Computed values

formula & space group & system & theory & remark & result \\
\hline
Hf$_3$Mn$_2$Pd intermetallic & P4/mmm & (110) face, t$_{film}$ = 9.0 Å & r2SCAN+rVV10 & doubtful: the cells may differ in a second way, such as a distortion that only some of them made, so their differences needn't come from the stated change & work function 4.16 eV \\
Ag$_7$Al intermetallic & P4/mmm & Zn at the Al position (ZnAl), substitution level 1/4 & HSE06 & - & substitution energy 0.01 eV \\
potassium copper selenide (KCuSe) & P6$_3$/mmc & (11$\bar{2}$0) face, t$_{film}$ = 4.1 Å & HSE06 & - & ionization potential 4.24 eV \\
ordered Cs$_{0.8}$K$_{0.2}$H & - & (11$\bar{2}$0) thin film, thickness ≈ 9 Å, indices referred to the ordered cell & HSE06 & - & ionization potential 3.56 eV \\
half-Heusler MgCuSb & F-43m & - & PBEsol & - & density of states within about 0.4 eV of the Fermi level 0.147 states/eV per atom \\
TiSi2-type Al$_2$Ru(001) surface & - & t$_{film}$ = 6.6 Å & HSE06 & doubtful & work function 4.34 eV \\
niobium rhodium silicide (NbRh$_5$Si) & P4/mmm & - & r2SCAN+SOC & - & density of states within about 0.4 eV of the Fermi level 0.683 states/eV per atom \\
MgPd$_2$ intermetallic & Pnma & (010) face, t$_{film}$ = 8.2 Å & HSE06 & - & computed band gap 0.00 eV \\
cobalt nickel sulfide (CoNi$_5$S$_8$) & I$\bar{4}$m2 & neutral S interstitial (S$_\text{i}$), cell size N$_{atoms}$ = 28 & r2SCAN+rVV10 & - & density of states within about 0.4 eV of the Fermi level 0.534 states/eV per atom \\
Co6AlGe & P4/mmm & neutral Al-on-Ge antisite, 32-atom cell & PBEsol+DMFT & - & largest lasting moment of a d shell in the paramagnet 1.653 μB; largest instantaneous moment of a d shell 1.885 μB \\
Sr2CuO2Cl & R-3m & F substituting for O, 1 in 8 & N12 & doubtful: it includes the strain energy of another functional's geometry & substitution energy 0.61 eV \\
VCo2Ga & Fm-3m & Ir substituting for Co, 6.25% Ir & PBEsol & doubtful: the average over energy may be far from the value at the Fermi level itself, and can even change the other way & density of states within about 0.4 eV of the Fermi level 0.759 states/eV per atom \\